DFT results

When an O atom (neighbours Ga at 1.90 Å (which has 4 O), In at 2.12 Å (5 O), In at 2.30 Å (5 O), In at 2.59 Å (6 O); 3.93 Å from the defect) at an O vacancy (charge +2; the missing O was bonded to 1 In, 1 Ga and 1 Zn; nearest metals In at 2.2 Å, Ga at 2.4 Å, Zn at 2.7 Å, Zn at 2.8 Å and In at 3.2 Å) in am-InGaZnO₄ is calculated with LAK ΔSCF on r²SCAN geometries (remark: not checked against measurements; a learned potential made the glass; without the cell's charged background, about 0.2 eV higher per unit of positive charge), the E_B(O 1s) − ⟨E_B(O 1s, defect-free film)⟩ is 0.46 eV.